{"formula": "Cu2MgIn2S5", "sg": "C2221", "xc": "DD-r2SCANH with spin-orbit coupling", "excess of the least direct gap over the band gap by DD-r2SCANH [eV]": 0.00}
{"formula": "Ti3SnO8", "sg": "Cmmm", "xc": "DD-r2SCANH with spin-orbit coupling", "excess of the least direct gap over the band gap by DD-r2SCANH [eV]": 0.00}
{"formula": "delafossite CuRhO2", "xc": "DD-r2SCANH with spin-orbit coupling", "excess of the least direct gap over the band gap by DD-r2SCANH [eV]": 0.64}
{"formula": "strontium fluorosilicate (SrSiF6)", "sg": "R-3", "xc": "DD-r2SCANH with spin-orbit coupling", "excess of the least direct gap over the band gap by DD-r2SCANH [eV]": 0.19}
{"formula": "SrTi2O5", "sg": "Cmcm", "xc": "DD-r2SCANH with spin-orbit coupling", "excess of the least direct gap over the band gap by DD-r2SCANH [eV]": 0.02}
{"formula": "schafarzikite-type MgSb2O4", "xc": "DD-r2SCANH with spin-orbit coupling", "excess of the least direct gap over the band gap by DD-r2SCANH [eV]": 0.00}
{"formula": "Mg4Ti5SnO16", "sg": "Cm", "xc": "DD-r2SCANH with spin-orbit coupling", "excess of the least direct gap over the band gap by DD-r2SCANH [eV]": 0.09}
{"formula": "triclinic CaGe2O5", "xc": "DD-r2SCANH with spin-orbit coupling", "excess of the least direct gap over the band gap by DD-r2SCANH [eV]": 0.04}
{"formula": "wurtz-stannite AgCd2GaS4", "xc": "DD-r2SCANH with spin-orbit coupling", "excess of the least direct gap over the band gap by DD-r2SCANH [eV]": 0.00}
{"formula": "CdBeTe2", "sg": "I-42d", "xc": "DD-r2SCANH with spin-orbit coupling", "excess of the least direct gap over the band gap by DD-r2SCANH [eV]": 0.03}
{"formula": "AlSiCN", "sg": "P3m1", "xc": "DD-r2SCANH", "excess of the least direct gap over the band gap by DD-r2SCANH [eV]": 1.01}
{"formula": "alpha-tin(II) selenide", "xc": "DD-r2SCANH with spin-orbit coupling", "excess of the least direct gap over the band gap by DD-r2SCANH [eV]": 0.29}
{"formula": "InAlSb2", "sg": "P-4m2", "xc": "DD-r2SCANH with spin-orbit coupling", "excess of the least direct gap over the band gap by DD-r2SCANH [eV]": 0.02}
{"formula": "chalcopyrite Ga2SbAs", "xc": "DD-r2SCANH with spin-orbit coupling", "excess of the least direct gap over the band gap by DD-r2SCANH [eV]": 0.00}
{"formula": "CdZn2Te3", "sg": "Imm2", "xc": "DD-r2SCANH with spin-orbit coupling", "excess of the least direct gap over the band gap by DD-r2SCANH [eV]": 0.00}
{"formula": "LiMgAlSe3", "sg": "P21", "xc": "DD-r2SCANH with spin-orbit coupling", "excess of the least direct gap over the band gap by DD-r2SCANH [eV]": 0.00}
{"formula": "Li10Zn4O9", "sg": "P42/nmc", "xc": "DD-r2SCANH with spin-orbit coupling", "excess of the least direct gap over the band gap by DD-r2SCANH [eV]": 0.00}
{"formula": "CuSi2P3", "sg": "Cc", "xc": "DD-r2SCANH with spin-orbit coupling", "excess of the least direct gap over the band gap by DD-r2SCANH [eV]": 0.00}
{"formula": "Ca2BeSi2O7", "sg": "P-421m", "xc": "DD-r2SCANH", "excess of the least direct gap over the band gap by DD-r2SCANH [eV]": 0.28}
{"formula": "γ-YDS", "xc": "DD-r2SCANH with spin-orbit coupling", "excess of the least direct gap over the band gap by DD-r2SCANH [eV]": 0.07}
{"formula": "BaGaAlSe4", "sg": "P4/nbm", "xc": "DD-r2SCANH with spin-orbit coupling", "excess of the least direct gap over the band gap by DD-r2SCANH [eV]": 0.00}
{"formula": "Ag2TiSe3", "sg": "C2/m", "xc": "DD-r2SCANH with spin-orbit coupling", "excess of the least direct gap over the band gap by DD-r2SCANH [eV]": 0.16}
{"formula": "MgZn2Te3", "sg": "Cc", "xc": "DD-r2SCANH with spin-orbit coupling", "excess of the least direct gap over the band gap by DD-r2SCANH [eV]": 0.00}
{"formula": "KBiO2", "sg": "C2/c", "xc": "DD-r2SCANH with spin-orbit coupling", "excess of the least direct gap over the band gap by DD-r2SCANH [eV]": 0.00}